transition-state theory on r2SCAN+rVV10 predicts that the reaction Si-C + HBr → Si-Br + H-C of one molecule with one Si-C bond in a-SiC:H (42 at.% H, Si₄₀C₄₄H₆₀) (at a 1.89 Å bond chosen for low product energy, attacked Si: 4 C, leaving C: 1 H + 3 Si at 84°, 113° and 116° to the bond) (remark: not checked against measurements; the glass is a bond-switching model; may be several orders of magnitude too high; no tunnelling or back reaction) has a log₁₀ k (k in s⁻¹, from the reactant complex, 25 °C) of -8.4 and a lg r at 25 °C (reaction frequency r per bond in s⁻¹, gas uptake equilibrated at 1 bar) of -21.3.

r2SCAN+rVV10 gives an O atom (bonded to Si and Ge of the surface) of reacted RuO4 (split into O2Ru (on Ge and Si), O (on Si) and O (on Ge and Si)) on Si₀.₅Ge₀.₅(100) with Si–OH and Ge–H on every dimer, alternating sides along the dimer row (0.82 nm⁻² coverage) (remark: one random arrangement of the alloy; other products may be lower) an O–Si bond length to the surface of 1.63 Å, an O–Ge bond length to the surface of 1.81 Å and a height h above the top non-H atom of the adsorbate-free slab of -0.9 Å.